## HCHO/Ru(0001), clean surface, coverage 0.99 per nm², intact
r²SCAN+rVV10 results
energy cost of deforming the surface to its adsorbed geometry: 0.11 eV
adsorbate preparation energy: 1.94 eV
interaction term of the adsorption energy, with adsorbate and surface in their deformed geometries: -3.64 eV
nonlocal dispersion contribution to the adsorption energy: -0.26 eV
zero-point energy change upon adsorption (ΔZPE): 0.07 eV
highest normal-mode wavenumber of the adsorbate in the harmonic approximation: 3039 1/cm